DFT results

Crystal	Symmetry	Case	measured	Method	Remark	Result
potassium metathioborate (KBS2)	#167	-	-	DFT (LDA)	doubtful: it includes the strain energy of another functional's geometry	E_form -0.92 eV per atom
(100) IrLaMgSi2 surface	#119	6.2 Å thin film	-	DFT-r2SCAN	-	E_vac − EF 3.70 eV
Ga2InAsSb2	#6	neutral vacancy on the gallium sublattice (site 1 of 4), 24-atom supercell, elemental reference states	-	PET-OMat-S (machine-learned potential)	-	ΔEf 1.80 eV
SnGe5	P21/m	(010) surface, 4.1 Å film, hydrogen-capped	-	vdW-DF-cx	doubtful: it includes the strain energy of another functional's geometry	γ (relative to bulk and molecular H2) 0.360 J m⁻²
WVN2	#156	substitutional manganese impurity at the vanadium site (site 3 of 3), 1 out of 12	-	DFT-r2SCAN	-	a-axis lattice constant 2.816 Å; lattice parameter c 16.50 Å; mean distance between the dopant and its 6 nearest neighbours 2.164 Å; change in average atomic volume 0.520 %
Pt2SSe2Te	Cm	I substituting for S (site 1 of 2), 1 in 6	-	HSE06+D3(BJ)	-	electronic DOS in a window of about ±0.4 eV centered on the Fermi energy 0.194 states/eV per atom
IrCa4O6	#167	substitutional strontium impurity at the calcium site (8-fold site), 1 out of 16	-	DFT-PBEsol	-	ΔE_sub 0.21 eV
AuSrO2	#12	substitutional sulfur impurity at the oxygen site (4-fold site), 1 out of 12	-	DFT-HSE06	-	calculated widest gap in the density of states around EF 2.771 eV; calculated HOMO-LUMO gap 2.771 eV
PdAu5Cu4	Cmmm	-	-	EAM (force field)	-	Hill shear modulus 35.03 GPa; isotropic Young's modulus in the Voigt–Reuss–Hill (VRH) scheme 97.04 GPa; largest normal-mode wavenumber at the simulation cell's Brillouin-zone center 200.7 1/cm; excess enthalpy over a mechanical mixture of I4/mmm Au3Cu2 and I4/mmm Pd3Cu2 4.759 meV atom⁻¹; ν_VRH 0.385; polycrystalline longitudinal elastic wave velocity vl 3.516 km s⁻¹
LN-type zinc metastannate	-	substitutional manganese impurity at the tin site, 1 out of 8	undoped ZnSnO3 (R3c): band gap = 3.4 eV	DFT-HSE06	-	calculated widest gap in the density of states around EF 3.470 eV; calculated HOMO-LUMO gap 3.470 eV; net spin magnetic moment per cell 3 Bohr magnetons; maximum local spin moment 2.836 Bohr magnetons
HfIr6Si4	P-6m2	neutral Si vacancy (6-fold site), 33-atom cell	-	r2SCAN+SOC	-	electronic DOS in a window of about ±0.4 eV centered on the Fermi energy 0.361 states/eV per atom
(100) TiHf2Mg3N6 surface	#12	13.2 Å thin film	-	DFT-PBEsol	-	calculated electronic band gap 0.93 eV